Simulation summary

[r²SCAN] NbW2Ir3 (space group P4/mmm, no. 123): room-temperature resistivity = 10.6 uOhm cm
[r²SCAN] Sc2AsO (space group R-3m, no. 166): room-temperature resistivity = 91.0 uOhm cm
[r²SCAN] Ti2C (space group Pbcn, no. 60): room-temperature resistivity = 85.3 uOhm cm
[GGA-PBEsol] MgAgInAl (space group Cm), on the lattice of MgAgInGa: room-temperature resistivity = 8.5 uOhm cm
[GGA-PBEsol] IrPtGeSi (space group Pmc2_1, no. 26): room-temperature resistivity = 25.0 uOhm cm
[r²SCAN] TaIrNi (space group P6_3/mmc, no. 194): room-temperature resistivity = 24.2 uOhm cm
[r²SCAN] YIrPO (space group P4/nmm, no. 129): room-temperature resistivity = 44.7 uOhm cm
[GGA-PBEsol] ZrZnGe2 (space group P4/nmm, no. 129): room-temperature resistivity = 28.9 uOhm cm
[GGA-PBEsol] NbNiAl2 (space group Pmmn, no. 59): room-temperature resistivity = 76.0 uOhm cm
[GGA-PBEsol] Ta5V2 (space group R-3m, no. 166): room-temperature resistivity = 25.9 uOhm cm
[GGA-PBEsol] SrCaCuGa (space group Amm2), on the lattice of SrCaPdGa: room-temperature resistivity = 31.0 uOhm cm
[r²SCAN] Mo4GaGeC2 (space group P-6m2, no. 187): room-temperature resistivity = 37.7 uOhm cm
[GGA-PBEsol] AuRh3 (space group P-6m2, no. 187), on the lattice of IrRh3: room-temperature resistivity = 15.2 uOhm cm
[r²SCAN] MoP4 (space group C2/m, no. 12): room-temperature resistivity = 42.7 uOhm cm
[GGA-PBEsol] Mo2IrRh (space group Pmm2, no. 25): room-temperature resistivity = 10.8 uOhm cm
[r²SCAN] ordered Al0.5In0.5Ni (space group P6_3/mmc, no. 194): room-temperature resistivity = 6.2 uOhm cm
[r²SCAN] Hf3TaC4 (space group Pmmm, no. 47): room-temperature resistivity = 15.3 uOhm cm
[GGA-PBEsol] W2TiB2 (space group P4/mbm, no. 127): room-temperature resistivity = 13.6 uOhm cm
[GGA-PBEsol] LaCu2AsP (space group I4mm, no. 107): room-temperature resistivity = 28.0 uOhm cm
[GGA-PBEsol] TiTaRe2Mo4 (space group R-3m): room-temperature resistivity = 6.4 uOhm cm
[GGA-PBEsol] Ta2W2Cu (space group I4/mmm): room-temperature resistivity = 28.7 uOhm cm
[GGA-PBEsol] Ta2SiP3 (space group P-4m2, no. 115): room-temperature resistivity = 37.2 uOhm cm
[r²SCAN] Nb4InGaC2 (space group P-6m2, no. 187): room-temperature resistivity = 28.0 uOhm cm
[GGA-PBEsol] CaPdN (space group P4/mmm, no. 123): room-temperature resistivity = 6.3 uOhm cm